Calculated properties

VZn<sub>2</sub> (I4/mmm, tetragonal) by r²SCAN -> ΔH<sub>f</sub> -0.12 eV per atom
epsilon1-Cu3Ge (Pmmn) by r2SCAN+rVV10 -> ΔH<sub>f</sub> 0.00 eV per atom